{"formula": "Ru(0001) (clean surface)", "case": "trimethylamine adsorbed, 1.01 nm² periodic slab model", "xc": "r²SCAN+rVV10", "molecular adsorption energy (negative if bound) [eV]": -1.54}
{"formula": "W(110) (clean surface)", "case": "pinacolborane adsorbed, 1.13 nm² periodic slab model", "xc": "optB88-vdW//r²SCAN+rVV10", "remark": "not checked against measurements", "molecular adsorption energy (negative if bound) [eV]": -1.80}